First-principles data

Crystal & Symmetry & Theory & Remark & Result \\
\hline
C15H17ClN2O & P-1 & r²SCAN+rVV10 shifted to the HSE06 gap & - & calculated onset above band gap 0.02 eV; onset of direct absorption at 10 per μm 3.09 eV; direct absorption at 589 nm 0.00 per μm; efficiency of an ideal solar cell 0.5 μm thick by direct absorption 10.2 % \\
RbCu2RhCl8 (rubidium copper rhodium chloride) & P-3 & r²SCAN+rVV10 shifted to the HSE06 gap & - & calculated onset above band gap 0.01 eV; onset of direct absorption at 10 per μm 1.88 eV; direct absorption at 589 nm 38 per μm; efficiency of an ideal solar cell 0.5 μm thick by direct absorption 25.5 % \\
TlCu2MoCl8 & P-1 & r²SCAN+U+rVV10 shifted to the HSE06 gap & - & calculated onset above band gap 0.05 eV; onset of direct absorption at 10 per μm 0.93 eV; direct absorption at 589 nm 4.6 per μm; efficiency of an ideal solar cell 0.5 μm thick by direct absorption 25.2 % \\
BaFeRhO6 (barium iron rhodium oxide) & P312 & r²SCAN+U shifted to the HSE06 gap & - & calculated onset above band gap 0.03 eV; onset of direct absorption at 10 per μm 1.96 eV; direct absorption at 589 nm 1.2 per μm; efficiency of an ideal solar cell 0.5 μm thick by direct absorption 25.3 % \\
Rb3NaCu2Cl8 (rubidium sodium copper chloride) & C2/m & r²SCAN+rVV10 shifted to the HSE06 gap & - & calculated onset above band gap 0.01 eV; onset of direct absorption at 10 per μm 2.39 eV; direct absorption at 589 nm 0.00 per μm; efficiency of an ideal solar cell 0.5 μm thick by direct absorption 14.0 % \\
LiTl2AgTe4 & I-4 & r²SCAN+rVV10 shifted to the HSE06 gap & - & calculated onset above band gap 0.03 eV; onset of direct absorption at 10 per μm 1.58 eV; direct absorption at 589 nm 39 per μm; efficiency of an ideal solar cell 0.5 μm thick by direct absorption 24.9 % \\
Tl2NpGeS4 & P2/m & r²SCAN+rVV10 shifted to the HSE06 gap & - & calculated onset above band gap 0.36 eV; onset of direct absorption at 10 per μm 2.61 eV; direct absorption at 589 nm 5.1 per μm; efficiency of an ideal solar cell 0.5 μm thick by direct absorption 22.3 % \\
Ac2TcO5 (actinium technetium oxide) & I4/m & r²SCAN shifted to the HSE06 gap & - & calculated onset above band gap 0.05 eV; onset of direct absorption at 10 per μm 3.21 eV; direct absorption at 589 nm 4.5 per μm; efficiency of an ideal solar cell 0.5 μm thick by direct absorption 19.5 % \\
Bi3Te2Cl10 & P-1 & r²SCAN+rVV10 shifted to the HSE06 gap & - & calculated onset above band gap 0.02 eV; onset of direct absorption at 10 per μm 1.78 eV; efficiency of an ideal solar cell 0.5 μm thick by direct absorption 19.5 % \\
MgCo4O8 (magnesium cobalt oxide) & C2/m & r²SCAN+U shifted to the HSE06 gap & - & calculated onset above band gap 0.12 eV; onset of direct absorption at 10 per μm 3.01 eV; direct absorption at 589 nm 0.00 per μm; efficiency of an ideal solar cell 0.5 μm thick by direct absorption 12.2 % \\
RbKGeSe3 & P-1 & r²SCAN+rVV10 shifted to the HSE06 gap & - & calculated onset above band gap 0.26 eV; onset of direct absorption at 10 per μm 3.43 eV; direct absorption at 589 nm 0.00 per μm; efficiency of an ideal solar cell 0.5 μm thick by direct absorption 6.7 % \\
RbAmGeS4 & P21 & r²SCAN+rVV10 shifted to the HSE06 gap & - & calculated onset above band gap 0.07 eV; onset of direct absorption at 10 per μm 2.40 eV; direct absorption at 589 nm 1.2 per μm; efficiency of an ideal solar cell 0.5 μm thick by direct absorption 19.0 % \\
KLiWF6 (potassium lithium tungsten fluoride) & C2/c & r²SCAN+U shifted to the HSE06 gap & - & calculated onset above band gap 3.89 eV; onset of direct absorption at 10 per μm 6.69 eV; direct absorption at 589 nm 0.00 per μm; efficiency of an ideal solar cell 0.5 μm thick by direct absorption 1.1 % \\
AgCrGeSe3 & Cmcm & r²SCAN shifted to the HSE06 gap & - & calculated onset above band gap 0.31 eV; onset of direct absorption at 10 per μm 1.87 eV; direct absorption at 589 nm 21 per μm; efficiency of an ideal solar cell 0.5 μm thick by direct absorption 23.1 % \\
Na2LiAsS4 & I-42m & r²SCAN shifted to the HSE06 gap & - & calculated onset above band gap 0.79 eV; onset of direct absorption at 10 per μm 4.05 eV; direct absorption at 589 nm 0.00 per μm; efficiency of an ideal solar cell 0.5 μm thick by direct absorption 1.8 % \\
RbAgPbCl6 & P312 & r²SCAN+rVV10 shifted to the HSE06 gap & - & calculated onset above band gap 0.21 eV; onset of direct absorption at 10 per μm 3.03 eV; direct absorption at 589 nm 0.19 per μm; efficiency of an ideal solar cell 0.5 μm thick by direct absorption 9.7 % \\
Bi2IrSe4Cl & C2/m & r²SCAN+rVV10 shifted to the HSE06 gap & - & calculated onset above band gap 0.27 eV; onset of direct absorption at 10 per μm 1.83 eV; direct absorption at 589 nm 21 per μm; efficiency of an ideal solar cell 0.5 μm thick by direct absorption 26.0 % \\
LiVSeS & P63mc & r²SCAN shifted to the HSE06 gap & - & calculated onset above band gap 0.18 eV; onset of direct absorption at 10 per μm 1.58 eV; efficiency of an ideal solar cell 0.5 μm thick by direct absorption 26.8 % \\
Sm2MgIrO6 (samarium magnesium iridium oxide) & P21/c & r²SCAN shifted to the HSE06 gap & 4f levels left out & calculated onset above band gap 0.00 eV; onset of direct absorption at 10 per μm 1.54 eV; direct absorption at 589 nm 12 per μm; efficiency of an ideal solar cell 0.5 μm thick by direct absorption 25.9 % \\
K3Na2SnAs3 (potassium sodium tin arsenide) & Cmce & r²SCAN+rVV10 shifted to the HSE06 gap & - & calculated onset above band gap 0.10 eV; onset of direct absorption at 10 per μm 2.07 eV; direct absorption at 589 nm 11 per μm; efficiency of an ideal solar cell 0.5 μm thick by direct absorption 29.6 % \\
KBaCrO4 & Pnma & r²SCAN+U shifted to the HSE06 gap & - & calculated onset above band gap 0.21 eV; onset of direct absorption at 10 per μm 4.07 eV; direct absorption at 589 nm 0.00 per μm; efficiency of an ideal solar cell 0.5 μm thick by direct absorption 9.8 % \\
Ag2SiP2 & I-42d & r²SCAN shifted to the HSE06 gap & - & calculated onset above band gap 1.37 eV; onset of direct absorption at 10 per μm 2.47 eV; direct absorption at 589 nm 1.2 per μm; efficiency of an ideal solar cell 0.5 μm thick by direct absorption 5.3 % \\
RbCaCrO4 (rubidium calcium chromium oxide) & P21/m & r²SCAN+U shifted to the HSE06 gap & - & calculated onset above band gap 0.24 eV; onset of direct absorption at 10 per μm 5.09 eV; direct absorption at 589 nm 0.00 per μm; efficiency of an ideal solar cell 0.5 μm thick by direct absorption 7.1 % \\
Ba2Mg2Sb2O & P63/mmc & r²SCAN+rVV10 shifted to the HSE06 gap & - & calculated onset above band gap 0.77 eV; onset of direct absorption at 10 per μm 2.32 eV; direct absorption at 589 nm 0.48 per μm; efficiency of an ideal solar cell 0.5 μm thick by direct absorption 11.9 % \\
HgAuSe (mercury gold selenide) & C2/m & r²SCAN+rVV10 shifted to the HSE06 gap & - & calculated onset above band gap 0.11 eV; onset of direct absorption at 10 per μm 2.13 eV; direct absorption at 589 nm 9.4 per μm; efficiency of an ideal solar cell 0.5 μm thick by direct absorption 22.4 % \\
CuAlSnSe4 (copper aluminum tin selenide) & I-4 & r²SCAN+rVV10 shifted to the HSE06 gap & - & calculated onset above band gap 0.08 eV; onset of direct absorption at 10 per μm 2.23 eV; direct absorption at 589 nm 6.7 per μm; efficiency of an ideal solar cell 0.5 μm thick by direct absorption 28.0 % \\
LiP & P21/c & r²SCAN shifted to the HSE06 gap & - & calculated onset above band gap 0.40 eV; onset of direct absorption at 10 per μm 2.41 eV; direct absorption at 589 nm 1.9 per μm; efficiency of an ideal solar cell 0.5 μm thick by direct absorption 18.3 % \\
Ir(SH)S & R3m & r²SCAN+rVV10 shifted to the HSE06 gap & - & calculated onset above band gap 0.15 eV; onset of direct absorption at 10 per μm 3.05 eV; direct absorption at 589 nm 0.00 per μm; efficiency of an ideal solar cell 0.5 μm thick by direct absorption 9.5 % \\
Rb3Y3NpTe8 (rubidium yttrium neptunium telluride) & R-3m & r²SCAN+rVV10 shifted to the HSE06 gap & - & calculated onset above band gap 0.68 eV; onset of direct absorption at 10 per μm 2.16 eV; direct absorption at 589 nm 4.5 per μm; efficiency of an ideal solar cell 0.5 μm thick by direct absorption 17.0 % \\
Ba-Ca-Bi compound Ba2Ca2Bi3 & C2/m & r²SCAN shifted to the HSE06 gap + SOC & - & calculated onset above band gap 0.12 eV; onset of direct absorption at 10 per μm 1.47 eV; direct absorption at 589 nm 26 per μm; efficiency of an ideal solar cell 0.5 μm thick by direct absorption 18.7 % \\
Cs3LaPm2Te6 & C2/m & r²SCAN+rVV10 shifted to the HSE06 gap & 4f levels left out & calculated onset above band gap 0.65 eV; onset of direct absorption at 10 per μm 2.75 eV; direct absorption at 589 nm 0.00 per μm; efficiency of an ideal solar cell 0.5 μm thick by direct absorption 7.2 % \\
Mn3TiO6 & P1 & r²SCAN+U shifted to the HSE06 gap & - & calculated onset above band gap 0.17 eV; onset of direct absorption at 10 per μm 1.63 eV; direct absorption at 589 nm 14 per μm; efficiency of an ideal solar cell 0.5 μm thick by direct absorption 26.6 % \\